Computed values

formula; space group; system; functional; result
TaSn4S7Se3; P3m1; -; rev-vdW-DF2; DOS within ~0.4 eV of EF 0.192 states/eV per atom
Co₂PtNi₈; No. 12; -; r2SCAN; "DOS within ~0.4 eV of EF 1.046 states/eV per atom; spin polarization near the Fermi level -72.38 %; maximum local spin moment 1.974 μB"
GaAs; No. 63; -; r2SCAN; DOS within ~0.4 eV of EF 0.327 states/eV per atom
Fe4Pt6CoNi; P4/mmm; -; PBEsol; "DOS within ~0.4 eV of EF 1.025 states/eV per atom; spin polarization near the Fermi level -31.68 %; maximum local spin moment 2.881 μB"
TiMo₃S₄Se₄; No. 156; -; rVV10; DOS within ~0.4 eV of EF 0.165 states/eV per atom
4Hb-TaS₂; No. 194; -; rev-vdW-DF2; DOS within ~0.4 eV of EF 0.522 states/eV per atom
TaNbNi₂Si₂; No. 31; -; PBEsol; DOS within ~0.4 eV of EF 0.586 states/eV per atom
Hf₂Ta₂SSe₇; No. 156; -; HSE06+D3(BJ); DOS within ~0.4 eV of EF 0.285 states/eV per atom
Ca2CoNi3; C2/m; +2.4% uniaxial strain along [010]; HSE12; "DOS within ~0.4 eV of EF 0.246 states/eV per atom; spin polarization near the Fermi level -3.17 %; maximum local spin moment 1.874 μB"
TaW₃S₇Te; No. 156; -; r²SCAN+D3(BJ); DOS within ~0.4 eV of EF 0.201 states/eV per atom
BaSrCaFeO₆; No. 119; -; r2SCAN; "DOS within ~0.4 eV of EF 0.357 states/eV per atom; spin polarization near the Fermi level -87.18 %; maximum local spin moment 2.395 μB"
Ta₃WB₄; No. 8; Cm order; PBEsol; DOS within ~0.4 eV of EF 0.280 states/eV per atom
TiMo3S2Se4Te2; P3m1; -; GAM; "DOS within ~0.4 eV of EF 0.314 states/eV per atom; spin polarization near the Fermi level 3.26 %; maximum local spin moment 0.157 μB"
Nb₄IrRhAl₆; No. 164; -; LDA; DOS within ~0.4 eV of EF 0.560 states/eV per atom
Nb₃W₆Mo₂; No. 12; -; PBEsol; "DOS within ~0.4 eV of EF 0.455 states/eV per atom; polycrystalline shear modulus in the Voigt-Reuss-Hill approximation 122.1 GPa; E_Hill 319.3 GPa; Poisson's ratio (Voigt–Reuss–Hill average) 0.308; longitudinal sound velocity vl (polycrystalline) 5.444 km s⁻¹; aggregate shear-wave velocity VS 2.870 km s⁻¹"
Ni₃Se₄; No. 227; -; OFR2; DOS within ~0.4 eV of EF 0.639 states/eV per atom